Calculations on an O atom (neighbours Zn at 1.90 Å (which has 5 O), In at 2.01 Å (4 O), In at 2.03 Å (5 O)) in low-density non-crystalline InGaZnO₄ (mass density 4.75 g/cm³) (quenched structure 2, no defects) with r2SCAN ΔSCF (remark: not checked against measurements; a learned potential made the glass) yield an O 1s binding energy relative to the average for oxygen in the defect-free film of -0.64 eV.
With HSE06 ΔSCF, we obtain for an O atom (bonded to 1 H at 0.96 Å and 1 Si at 1.60 Å with an angle of 120°; 3.9 Å from the defect's centre; 3.4 Å into the amorphous SiO2 from the interface at the Si face (0001) of 4H-SiC) at interstitial H (charge -1; 4.7 Å into the amorphous SiO2 from the interface at the C face (000-1) of 4H-SiC) in a stack of SiO2 on the polar faces of 4H-SiC (remark: atoms' shifts narrowly missed their lab check; one small model of the interface) an O 1s core-level shift with respect to the mean binding energy in the interior of a-SiO₂ without the defect of -1.02 eV.
Calculations on Se on O's site in monoclinic HfO2 (space group P21/c) (charge 0, on the O site with 3 Hf at 2.04 to 2.14 Å, atom: O with 3 Hf at 2.03 to 2.29 Å, 2.8 Å from the defect) with HSE06 ΔSCF on r2SCAN geometries (remark: such values missed their lab check) yield an O 1s BE shift referenced to the same crystallographic site in the pristine host of -0.40 eV and an O 1s XPS chemical shift vs. the mean of all oxygen sites in the defect-free crystal of -0.66 eV.
Calculations on an O atom (of a hydroxyl; neighbours Zn at 2.02 Å (which has 4 O), In at 2.30 Å (5 O), In at 2.55 Å (6 O); H at 0.975 Å; 0.97 Å from the defect) at interstitial H (charge -1; as a hydroxyl; nearest metals Zn at 2.6 Å, In at 2.6 Å, Zn at 3.0 Å, In at 3.0 Å and In at 3.2 Å) in a-InGaZnO (In:Ga:Zn = 5:1:3) with LAK ΔSCF on r2SCAN geometries (remark: a learned potential made the glass; it may ionize in a larger cell; metals trap two of the electrons, and in HSE06 such forms are almost never as stable as charge +1; includes a lasting rearrangement of the glass; without the cell's charged background, about 0.2 eV higher per unit of positive charge) yield an O 1s binding energy relative to the average for oxygen in the defect-free film of 0.77 eV.
Calculations on a vacancy–fluorine defect pair (VO–FO) in beta-Ga₂O₃ (space group C2/m, #12) (charge +1, on the O site with 3 Ga at 1.84 to 1.94 Å, atom: O with 4 Ga at 1.89 to 2.06 Å, 2.6 Å from the defect) with r2SCAN ΔSCF (remark: such values missed their lab check) yield an O 1s BE shift referenced to the same crystallographic site in the pristine host of 0.57 eV, an O 1s XPS chemical shift vs. the mean of all oxygen sites in the defect-free crystal of 0.67 eV, an initial-state component of the oxygen 1s XPS chemical shift, referenced to the same crystallographic site in the defect-free host of 0.58 eV and a final-state contribution to the O 1s core-level shift relative to the same site in the perfect crystal of -0.01 eV.
Calculations on the mean line of the regular O atoms inside the amorphous Al2O3 in a stack of (100)-oriented orthorhombic HfO₂ on amorphous Al₂O₃ with HSE06 ΔSCF (remark: one small model of the interface; the band offset between the layers probably has the wrong sign) yield an O 1s core-level shift relative to the mean binding energy inside orthorhombic HfO₂ of 0.74 eV.
With r2SCAN ΔSCF, we obtain for an O atom (neighbours Ga at 1.83 Å (which has 3 O), Zn at 1.99 Å (5 O), Zn at 2.07 Å (4 O), Zn at 2.14 Å (5 O); 2.78 Å from the defect) at interstitial H (charge -1; as H on metal; nearest metals Ga at 1.6 Å, Zn at 2.6 Å, Zn at 2.9 Å, Zn at 3.0 Å and Zn at 3.0 Å) in amorphous In-Ga-Zn oxide (In:Ga:Zn = 1:1:4) (remark: not checked against measurements; a learned potential made the glass; usually not the lowest form at this charge; without the cell's charged background, about 0.2 eV higher per unit of positive charge) an O 1s binding energy relative to the average for oxygen in the defect-free film of -0.31 eV.
With r2SCAN ΔSCF, we obtain for a phosphorus dopant on an aluminum site (PAl) in α-Al₂O₃ (space group R3̄c, #167) (charge +2, atom: O with 1 P at 1.69 Å and 3 Al at 1.96 to 2.24 Å, 1.7 Å from the defect) (remark: such values missed their lab check) an O 1s core-level shift relative to the perfect crystal of 1.68 eV, an initial-state contribution to the O 1s core-level shift relative to the perfect crystal of 1.90 eV and a final-state term of the O 1s CLS (referenced to the defect-free bulk) of -0.22 eV.
Calculations on an O atom (bonded to C; one of 2 alike) of intact adsorbed Cr(CO)6 on bare RuAl(110) (coverage 1.00 per nm²) with RPBE ΔSCF on r2SCAN+rVV10 geometries (remark: not checked against measurements; at best metastable, as a reacted form is lower; a charge-transfer final state, so the main line may lie higher) yield an O 1s BE shift (after adding the work function of the surface without adsorbates, reference: O attached to C in Cr(CO)₆ vapor) of -3.12 eV.
Calculations on an O atom (bonded to 2 Si at 1.63 to 1.71 Å and 2 La at 2.85 to 3.13 Å; 1.2 Å into the amorphous SiO2 from the interface) in a stack of amorphous La₂O₃/amorphous SiO₂ heterostructure with PBEsol ΔSCF on HSE06 geometries (remark: atoms' shifts narrowly missed their lab check; one small model of the interface; includes this model's interface dipole) yield an EB − ⟨EB⟩ for O 1s (average taken inside the amorphous La₂O₃) of 3.27 eV, an initial-state shift ΔEB of the O 1s level relative to its mean in the interior of the amorphous La₂O₃ of 1.71 eV and an electronic relaxation contribution to the O 1s BE shift from the average over interior oxygen atoms of the amorphous La₂O₃ of 1.56 eV.
With HSE06 ΔSCF, we obtain for an O atom (bonded to 3 Si at 1.72 to 1.81 Å; 4.6 Å from the defect's centre; 3.0 Å into the amorphous SiO2 from the interface at the Ga face (0001) of GaN) at an O vacancy (charge +2; 1.2 Å into the amorphous SiO2 from the interface at the Ga face (0001) of GaN) in a stack of SiO₂ on polar GaN surfaces (remark: atoms' shifts narrowly missed their lab check; one small model of the interface; atoms move off their sites) an O 1s core-level shift with respect to the mean binding energy in the interior of a-SiO₂ without the defect of 2.63 eV.
Calculations on a hydrogen–carbon defect pair (Hᵢ–C_O) in ZrHfO₄ (space group Pc, #7) (polar orthorhombic phase, Hf and Zr in alternate (001) planes, charge -3, on the O site with 2 Hf at 2.13 to 2.25 Å and 2 Zr at 2.13 to 2.26 Å, atom: O with 2 Hf at 2.05 to 2.30 Å, 2 Zr at 2.18 to 2.35 Å and 3 O at 2.47 to 2.52 Å, 2.2 Å from the defect) with PBEsol ΔSCF on r2SCAN geometries (remark: such values missed their lab check) yield an O 1s BE shift referenced to the same crystallographic site in the pristine host of -0.49 eV and an O 1s XPS chemical shift vs. the mean of all oxygen sites in the defect-free crystal of -0.72 eV.
Calculations on an O atom (neighbours In at 2.03 Å (which has 6 O), In at 2.06 Å (5 O), In at 2.16 Å (6 O)) in a-InGaZnO (In:Ga:Zn = 2:1:1) (quenched structure 4, no defects) with LAK ΔSCF on r2SCAN geometries (remark: not checked against measurements; a learned potential made the glass) yield an O 1s binding energy relative to the average for oxygen in the defect-free film of -0.40 eV.
With r2SCAN ΔSCF, we obtain for an O atom (neighbours Ga at 1.82 Å (which has 4 O), Zn at 1.92 Å (4 O), Zn at 1.93 Å (4 O); 2.99 Å from the defect) at an O vacancy (charge 0; the missing O was bonded to 4 Zn; nearest metals Zn at 1.5 Å, Zn at 1.5 Å, Zn at 1.8 Å, Ga at 2.9 Å and Zn at 3.0 Å) in amorphous Ga-Zn-O with Ga:Zn = 1:2 (remark: not checked against measurements; a learned potential made the glass) an O 1s binding energy relative to the average for oxygen in the defect-free film of -0.67 eV.
With r2SCAN ΔSCF, we obtain for an O atom (neighbours Zn at 1.90 Å (which has 4 O), In at 2.13 Å (6 O), In at 2.15 Å (5 O); 3.86 Å from the defect) at an O vacancy holding one H (charge -1; as H on metal; the missing O was bonded to 3 In and 1 Ga; nearest metals Ga at 1.6 Å, In at 2.2 Å, In at 2.4 Å, In at 2.5 Å and Ga at 3.4 Å) in a-InGaZnO (In:Ga:Zn = 2:1:2) (remark: not checked against measurements; a learned potential made the glass; it may ionize in a larger cell; metals trap two of the electrons, and in HSE06 such forms are almost never as stable as charge +1; includes a lasting rearrangement of the glass; without the cell's charged background, about 0.2 eV higher per unit of positive charge) an O 1s binding energy relative to the average for oxygen in the defect-free film of -0.72 eV.
Calculations on an O atom (bonded to 2 Si at 1.63 to 1.64 Å with an angle of 132°; 2.5 Å from the defect's centre; 2.8 Å into the amorphous SiO2 from the interface) at an O vacancy (charge 0; 2.7 Å into the amorphous SiO2 from the interface) in a stack of (001)Si/SiO₂ structure (model no. 3) with HSE06 ΔSCF (remark: atoms' shifts narrowly missed their lab check; one small model of the interface) yield an O 1s core-level shift with respect to the mean binding energy in the interior of a-SiO₂ without the defect of -0.49 eV.
Calculations on an O atom (bonded to C, and to Ru of the surface; one of 2 alike) of intact adsorbed CoCp(CO)2 on Ru(0001), with a quarter layer of O in hcp hollows (2×2) (coverage 0.99 per nm²) with PBEsol ΔSCF on r2SCAN+rVV10 geometries (remark: not checked against measurements) yield a core-level O 1s binding-energy shift (relative to O bonded to C in gaseous CoCp(CO)2, after adding the adsorbate-free surface's work function) of -2.64 eV.
Calculations on an O atom (bonded to C; one of 2 alike) of intact adsorbed CoCp(CO)2 on clean (100) surface of silicon with p(2×2) ordering of buckled dimers (θ = 0.85 nm⁻²) with r2SCAN ΔSCF on r2SCAN+rVV10 geometries (remark: not checked against measurements; partly dissociated, with a bond stretched by over 18%; less sure, as electrons probably drifted into a level that the hole pulls down) yield a core-level O 1s binding-energy shift (relative to O bonded to C in gaseous CoCp(CO)2) of -0.52 eV and a final-state (screening) part of the O 1s shift (relative to O bonded to C in gaseous CoCp(CO)2) of -1.75 eV.
Calculations on an O atom (neighbours Ga at 1.81 Å (which has 4 O), Ga at 1.87 Å (3 O), In at 2.24 Å (5 O); 2.45 Å from the defect) at an O vacancy holding one H (charge +1; as H on metal; the missing O was bonded to 2 In and 1 Ga; nearest metals Ga at 1.7 Å, In at 2.1 Å, In at 3.3 Å, In at 3.5 Å and Ga at 3.6 Å) in a-InGaZnO (In:Ga:Zn = 2:3:1) with HSE06 ΔSCF on r2SCAN geometries (remark: not checked against measurements; a learned potential made the glass; without the cell's charged background, about 0.2 eV higher per unit of positive charge) yield an O 1s binding energy relative to the average for oxygen in the defect-free film of 0.43 eV.
Calculations on an O atom (neighbours Zn at 1.94 Å (which has 4 O), Zn at 2.00 Å (4 O), In at 2.12 Å (6 O), In at 2.15 Å (6 O)) in amorphous In-Zn-O with In:Zn = 1:3 (quenched structure 4, no defects) with r2SCAN ΔSCF (remark: not checked against measurements; a learned potential made the glass) yield an O 1s binding energy relative to the average for oxygen in the defect-free film of 0.20 eV.
With PBEsol ΔSCF on r2SCAN geometries, we obtain for an O atom (bonded to 4 Al at 1.82 to 2.14 Å; 4.6 Å from the defect's centre; 4.0 Å into the amorphous Al2O3 from the electrode's outer plane) at an O vacancy (1.9 Å into the amorphous Al2O3 from the electrode's outer plane) in a stack of TiN(001)/a-Al₂O₃/TiN(001) stack with 5.2 extra O atoms per nm² (remark: atoms' shifts narrowly missed their lab check; one small model of the interface; the stack has a lower, rebuilt form) an O 1s binding energy shift with respect to the same atom without the defect of 1.10 eV, an O 1s chemical shift due to initial-state effects, relative to the same atom in the defect-free system of 1.19 eV and an O 1s ΔBE, final-state part (with defect minus without, same atom) of -0.09 eV.
Calculations on an O atom (bonded to 1 H at 1.01 Å, 1 Ga at 1.90 Å and 1 In at 2.17 Å; bonded to the added H; 6.8 Å into the amorphous InGaZnO4 from the interface) at an O vacancy with added H (charge +3; 6.3 Å into the amorphous InGaZnO4 from the interface) in a stack of amorphous SiO₂/amorphous InGaZnO₄ heterostructure with r2SCAN ΔSCF on HSE06 geometries (remark: atoms' shifts narrowly missed their lab check; one small model of the interface; includes a wider rearrangement of the stack; atoms move off their sites; the passivant doesn't stay bonded at the defect) yield an O 1s core-level shift with respect to the mean binding energy in the interior of a-InGaZnO₄ without the defect of 1.98 eV.
Calculations on an O atom (in C2H3O2, which has no bond to the surface; bonded to C; accepting 2 H bonds from N; one of 2 alike) of reacted acetic acid (split into C2H3O2 (with no bond to the surface) and H (on N)) on AlN(0001) with 75% NH₂ and 25% NH₃ on the top-layer Al sites (θ = 1.00 nm⁻²) with r2SCAN ΔSCF on r2SCAN+rVV10 geometries (remark: not checked against measurements; the slab has an unscreened polarization field; other products may be lower) yield an O 1s core-level shift (CLS) from the line of O bound to C in gas-phase AcOH of -3.64 eV, an initial-state contribution to the O 1s core-level shift relative to O bonded to C in gas-phase AcOH of -2.04 eV and an O 1s BE shift due to final-state effects, referenced to O bound to C in AcOH vapor of -1.60 eV.
Calculations on a vacancy–oxygen defect pair (VN–ON) in Si₂N₂O (space group Cmc2₁, #36) (charge 0, atom: O with 2 Si at 1.64 to 1.66 Å, part of the defect) with PBEsol ΔSCF on r2SCAN geometries (remark: such values missed their lab check) yield an O 1s core-level shift relative to the perfect crystal of 0.37 eV.